Task: estimate the LDA result for the (0001) surface of Ti3Nb2Al2 (R-3m) (13.3 Å film).
Answer: work function 3.47 eV

Q: What does HSE03 give for the (001) surface of ScPtGe (Pnma) (11.1 Å film)?
A: The work function is 3.46 eV.

Task: estimate the PBEsol result for the (10-10) Hf<sub>2</sub>IrAl<sub>3</sub> surface (P6<sub>3</sub>/mmc) (13.5 Å slab).
Answer: work function 3.87 eV

Q: What does HSE06 give for the (110) FeCo<sub>3</sub>Ni<sub>2</sub> surface (C2/m) (9.6 Å slab) (remark: doubtful: the run may have ended in a false, metastable or unconverged electronic or spin state)?
A: The work function is 4.40 eV.

Task: estimate the HSE12s result for the (11-20) Nb<sub>10</sub>Ge<sub>7</sub> surface (P-31m) (7.8 Å slab).
Answer: work function 4.05 eV

Task: estimate the HSE12 result for a (111) slab of Cr<sub>2</sub>Pt<sub>6</sub>B (film thickness ~14 Å, plane indexed on the ordered lattice, Mo replacing the outermost Cr atoms).
Answer: work function 5.42 eV

Q: What does HSEsol give for the (10-11) Cu<sub>7</sub>In<sub>6</sub> surface (R-3m) (8.9 Å slab)?
A: The work function is 4.28 eV.

Q: What does r2SCAN give for a (001) film of In2Se (about 9 Å thick, with Ag for the outermost In)?
A: The work function is 4.72 eV.

Task: estimate the LDA result for the (100) surface of MgAl2GeN4 (I-42m) (6.8 Å film).
Answer: work function 6.08 eV

Task: estimate the PBEsol result for the (110) surface of NiB (I41/amd) (4.1 Å film).
Answer: work function 5.39 eV

Q: What does HSE12s give for the (10-11) surface of Ni2AgSn4 (R-3m) (10.9 Å film)?
A: The work function is 4.38 eV.

Q: What does r2SCAN+SOC give for the (110) AuCu<sub>2</sub>Zn surface (Pmmm) (8.7 Å slab)?
A: The work function is 4.89 eV.

Task: estimate the PBEsol result for a (010) slab of Sc<sub>3</sub>Sb<sub>2</sub>Te (parent-cubic {110} orientation, with a thickness of about 12 Å).
Answer: work function 4.08 eV

Q: What does LDA give for the (110) Mn<sub>2</sub>IrSi surface (F-43m) (4.1 Å slab)?
A: The work function is 4.49 eV.

Task: estimate the HSE06 result for a (11-20) slab of YbHg<sub>2</sub> (t ≈ 10 Å, outermost Hg atoms replaced with Au).
Answer: work function 3.67 eV

Task: estimate the HSE06 result for the (110) surface of Ca2LaNi (P4mm) (5.0 Å film).
Answer: work function 2.73 eV

Q: What does PBEsol+SOC give for a (100) slab of NbPt (t ≈ 9 Å, outermost Nb atoms replaced with Ti)?
A: The work function is 4.47 eV.

Task: estimate the PBEsol+SOC result for a (001) slab of Ni<sub>4</sub>ZnO<sub>5</sub> (parent-cubic {110} orientation, with a thickness of about 7 Å) (remark: not the ground state).
Answer: work function 4.57 eV

Task: estimate the PBEsol result for the (110) Ta<sub>3</sub>W<sub>5</sub> surface (P4/mmm) (9.0 Å slab).
Answer: work function 4.81 eV

Q: What does LDA give for the (10-10) surface of Ag5Se (P-62m) (17.5 Å film)?
A: The work function is 5.30 eV.

Task: estimate the r2SCAN result for the (10-10) KSrBi surface (P6<sub>3</sub>/mmc) (15.3 Å slab) (remark: doubtful).
Answer: work function 3.56 eV

Q: What does PBEsol give for the (010) ScMoB<sub>2</sub> surface (Amm2) (9.7 Å slab)?
A: The work function is 3.65 eV.

Task: estimate the r2SCAN result for the (100) surface of BaLaBi (I4/mmm) (7.4 Å film).
Answer: work function 2.54 eV

Q: What does HSEsol give for the (101) V<sub>5</sub>Si<sub>3</sub> surface (I4/mcm) (8.4 Å slab)?
A: The work function is 4.36 eV.

Task: estimate the TASK result for the (110) BaCd surface (Pm-3m) (8.8 Å slab).
Answer: work function 1.71 eV

Q: What does PBEsol give for the (010) SrPtIn surface (Pnma) (6.8 Å slab)?
A: The work function is 3.18 eV.

Q: What does PBEsol give for the (010) Ta<sub>2</sub>NbW<sub>3</sub> surface (Cmmm) (20.4 Å slab)?
A: The work function is 4.76 eV.

Task: estimate the r2SCAN result for a (010) slab of Fe<sub>5</sub>Ni (thickness ≈ 15 Å, indexed as {110} in the underlying cubic cell, Mn substituted for the outermost Fe) (remark: doubtful: the result may owe much to the strain of another method's geometry).
Answer: work function 3.87 eV

Q: What does PBEsol give for the (001) orthorhombic RhGe surface (9.7 Å slab)?
A: The work function is 4.61 eV.

Q: What does WC give for the (010) Hf<sub>2</sub>S<sub>3</sub> surface (C2/m) (10.6 Å slab)?
A: The work function is 3.96 eV.

Q: What does HSE06 give for the (001) Ni<sub>2</sub>SeTe<sub>2</sub> surface (P-1) (14.9 Å slab)?
A: The work function is 4.90 eV.

Q: What does PBEsol give for the (110) BaZn surface (Pm-3m) (16.9 Å slab)?
A: The work function is 2.55 eV.